Simulation summary

Task: estimate the PBE+D3(BJ) result for BiSb7Te12 in R3m, no. 160 (+2% biaxial strain in the (0001) plane, other dimensions held).
Answer: E(ε) − E(0) 7.582 meV per atom and avg. in-plane stress (+ = tension) 1.843 GPa

Task: estimate the CHGNet 0.3.0 (machine-learned potential) result for NaMgBO3 in C2/c, no. 15 (+1% uniaxial strain along [100], other dimensions held).
Answer: E(ε) − E(0) 0.635 meV per atom and uniaxial normal stress (compression negative) 1.909 GPa

Q: What does PET-OMat-S (machine-learned potential) give for RuCoNiSi6 in P3m1 (+1.5% biaxial strain in the (10-10) plane)?
A: The E(ε) − E(0) is 3.191 meV per atom and the avg. in-plane stress (+ = tension) is 2.475 GPa.

Q: What does PBE give for Zn2SSe in P3m1 (+1% biaxial strain in the (0001) plane)?
A: The E(ε) − E(0) is 1.416 meV per atom and the avg. in-plane stress (+ = tension) is 1.277 GPa.

Q: What does Stillinger-Weber (force field) give for ordered Hg0.5Zn0.5S0.5Se0.5 in P3m1, no. 156 (-3% biaxial strain in the (0001) plane)?
A: The E(ε) − E(0) is 14.29 meV per atom and the avg. in-plane stress (+ = tension) is -3.129 GPa.

Q: What does MACE-MPA-0 (machine-learned potential) give for W2MoSi6 (tungsten molybdenum silicide) in C222, no. 21 (-0.5% uniaxial strain along [001])?
A: The E(ε) − E(0) is 0.430 meV per atom and the uniaxial normal stress (compression negative) is -2.029 GPa.

Q: What does GFN1-xTB (tight binding) give for ordered W0.5Mo0.5S1.25Se0.75 in P3m1, no. 156 (+2.4% biaxial strain in the (0001) plane) (remark: doubtful: it relaxed to a cell whose proportions differ from the given one's by over 8%)?
A: The E(ε) − E(0) is 12.40 meV per atom and the avg. in-plane stress (+ = tension) is 4.402 GPa.

Q: What does PET-MAD-S 1.6 (machine-learned potential) give for the Pt-Bi compound PtBi2 in P31m, no. 157 (-3% biaxial strain in the (0001) plane)?
A: The E(ε) − E(0) is 11.30 meV per atom and the avg. in-plane stress (+ = tension) is -2.252 GPa.

Q: What does GFN1-xTB (tight binding) give for ordered In0.75Al0.25N in Pm, no. 6 (-2.25% uniaxial strain along [010], other dimensions held)?
A: The E(ε) − E(0) is 3.537 meV per atom and the uniaxial normal stress (compression negative) is -3.048 GPa.

Q: What does PBEsol give for LiInO2 (lithium indium oxide) in I41/amd, no. 141 (+1% uniaxial strain along [001])?
A: The E(ε) − E(0) is 0.198 meV per atom and the uniaxial normal stress (compression negative) is 0.542 GPa.

Q: What does PET-OMAD-S (machine-learned potential) give for Ga2AlN3 (gallium aluminum nitride) in Cm, no. 8 (-4.5% biaxial strain in the (100) plane)?
A: The E(ε) − E(0) is 50.70 meV per atom and the avg. in-plane stress (+ = tension) is -16.97 GPa.

Task: estimate the PET-OMat-S (machine-learned potential) result for the Fe-Co compound FeCo2 in P-6m2, no. 187 (+2.4% biaxial strain in the (0001) plane).
Answer: E(ε) − E(0) -0.739 meV per atom and avg. in-plane stress (+ = tension) -0.655 GPa

Task: estimate the PET-OMAD-S (machine-learned potential) result for TiVSi4 in F222 (+2% biaxial strain in the (100) plane).
Answer: E(ε) − E(0) 11.36 meV per atom and avg. in-plane stress (+ = tension) 6.734 GPa

Task: estimate the Stillinger-Weber (force field) result for Cd6S3Se2Te in P3m1, no. 156 (+1.5% biaxial strain in the (0001) plane).
Answer: E(ε) − E(0) 4.241 meV per atom and avg. in-plane stress (+ = tension) 1.626 GPa

Q: What does PBEsol give for ZnS (zinc sulfide) in P63mc, no. 186 (+0.8% biaxial strain in the (0001) plane)?
A: The E(ε) − E(0) is 0.935 meV per atom and the avg. in-plane stress (+ = tension) is 1.252 GPa.

Q: What does MACE-MPA-0 (machine-learned potential) give for PtCoOSe in R3m, no. 160 (+2.25% uniaxial strain along [1-100]) (remark: doubtful: it relaxed to a cell whose proportions differ from the given one's by over 8%)?
A: The E(ε) − E(0) is -0.300 meV per atom and the uniaxial normal stress (compression negative) is -0.214 GPa.